DFT results

PBEsol ΔSCF on r2SCAN+rVV10 geometries gives a Cl atom (in ClH2Si; bonded to Si; accepting 3 H bonds from N) of the adsorbed product of the step N-H* + SiH2Cl2 → N-SiH2Cl* + HCl on (10-10)-oriented AlN whose outermost Al atoms each carry one NH2 and whose outermost N atoms each carry one H (coverage 1.08 per nm²) (remark: its lab check passed, but had no case like this; the product may have lower forms) a BE(Cl 2p3/2) relative to E_vac of the surface prior to adsorption (single-line experimental calibration) of 201.76 eV. HSE06 ΔSCF on r2SCAN+rVV10 geometries gives a Cl atom (bonded to B, and to Al of the surface; Cl-B 1.88 Å, Cl-surface Al 2.59 Å) of intact adsorbed BCl3 on amorphous Al2O3 with 7.2 F per nm² (coverage 0.90 per nm²) (remark: its lab check passed, but had no case like this; one small patch, and a learned potential made the glass; the surface is metastable, as it has a lower form; partly dissociated, with a bond stretched by over 18%; at best metastable, as a reacted form is lower; a bond of the surface opens) a BE(Cl 2p3/2) relative to E_vac of the surface prior to adsorption (single-line experimental calibration) of 206.07 eV. r2SCAN ΔSCF on r2SCAN+rVV10 geometries predicts that a Cl atom (bonded to Ta; Cl-Ta 2.34 Å) of intact adsorbed TaCl5 on p(2×2)-O/Ir(111) (0.25 ML, fcc hollow) (coverage 0.98 per nm²) (remark: its lab check passed, but had no case like this; at best metastable, as a reacted form is lower; a bond of the surface opens) has a Cl 2p3/2 BE (vs. E_F, one-point calibration to experiment) of 197.47 eV. RPBE ΔSCF on r2SCAN+rVV10 geometries predicts that a Cl atom (bonded to Zr; one of 2 alike) of gaseous dichlorobis(cyclopentadienyl)zirconium (ZrCp2Cl2) (isolated molecule) (remark: its lab check passed, but lacked some of these elements) has a Cl 2p3/2 binding energy (referenced to the vacuum level, calibrated to one measured line) of 204.04 eV and a Cl 2p3/2 core-level shift (CLS) from the line of Cl bound to H in gas-phase HCl of -3.35 eV. r2SCAN ΔSCF on r2SCAN+rVV10 geometries gives a Cl atom (in ClH2OSi; bonded to Si; accepting an H bond from O) of the adsorbed product of the step O-SiHCl2* + H2O → O-SiHCl(OH)* + HCl (earlier: SiHCl3 binds at O-H and loses Cl as HCl) on amorphous SiO2 with 4.1 OH per nm² (coverage 0.69 per nm²) (remark: its lab check passed, but had no case like this; one small patch, and a learned potential made the glass; the surface is metastable, as it has a lower form; the product may have lower forms) a BE(Cl 2p3/2) relative to E_vac of the surface prior to adsorption (single-line experimental calibration) of 205.97 eV. RPBE ΔSCF on r2SCAN+rVV10 geometries predicts that a Cl atom (in Cl3Zr; bonded to Zr) of reacted ZrCl4 (split into Cl3Zr (on Co and Si) and Cl (on Co and Si)) on (111)-oriented CoSi2 with a bare surface ending in the atomic planes Si, Co, Si (coverage 0.91 per nm²) (remark: its lab check passed, but had no case like this; other products may be lower) has a Cl 2p3/2 BE (vs. E_F, one-point calibration to experiment) of 198.14 eV. r2SCAN ΔSCF on r2SCAN+rVV10 geometries predicts that a Cl atom (in Cl2Ti; bonded to Ti, and to Mo of the surface; one of 2 alike) of reacted TiCl4 (split into Cl2Ti (on Mo) and 2 × Cl (on Mo)) on pristine molybdenum (110) substrate (coverage 0.89 per nm²) (remark: its lab check passed, but had no case like this; other products may be lower) has a Cl 2p3/2 BE (vs. E_F, one-point calibration to experiment) of 198.99 eV. PBEsol ΔSCF on r2SCAN+rVV10 geometries predicts that a Cl atom (bonded to Al) of intact adsorbed AlCl3 on bare a-InGaZnO4 (coverage 0.86 per nm²) (remark: its lab check passed, but had no case like this; one small patch, and a learned potential made the glass) has a BE(Cl 2p3/2) relative to E_vac of the surface prior to adsorption (single-line experimental calibration) of 204.28 eV. PBEsol ΔSCF on r2SCAN+rVV10 geometries gives a Cl atom (in Cl3MoO; bonded to Mo, and to 2 Ru of the surface; one of 2 alike) of the adsorbed product of the step MoOCl4 → MoOCl3* + Cl* on pristine ruthenium (0001) substrate (coverage 0.99 per nm²) (remark: its lab check passed, but had no case like this; the product may have lower forms) a Cl 2p3/2 BE (vs. E_F, one-point calibration to experiment) of 198.77 eV. HSE06 ΔSCF on r2SCAN+rVV10 geometries gives a Cl atom (bonded to Zr; one of 4 alike) of intact adsorbed ZrCl4 on 2×1-reconstructed Si(100) slab with both atoms of every dimer singly H-terminated (coverage 0.85 per nm²) (remark: its lab check passed, but had no case like this) a BE(Cl 2p3/2) relative to E_vac of the surface prior to adsorption (single-line experimental calibration) of 204.26 eV. PBEsol ΔSCF on r2SCAN+rVV10 geometries predicts that a Cl atom (in BCl2; bonded to B, and to Ru of the surface; one of 2 alike) of reacted BCl3 (split into BCl2 (on Ru) and Cl (on Al and Ru)) on clean RuAl(110) (coverage 1.00 per nm²) (remark: its lab check passed, but had no case like this; other products may be lower) has a Cl 2p3/2 BE (vs. E_F, one-point calibration to experiment) of 199.27 eV. RPBE ΔSCF on r2SCAN+rVV10 geometries predicts that a Cl atom (bonded to 3 W of the surface; one of 2 alike) of reacted AlCl3 (split into AlCl (on W) and 2 × Cl (on W)) on pristine tungsten (110) substrate (coverage 0.88 per nm²) (remark: its lab check passed, but had no case like this; other products may be lower) has a Cl 2p3/2 BE (vs. E_F, one-point calibration to experiment) of 199.66 eV.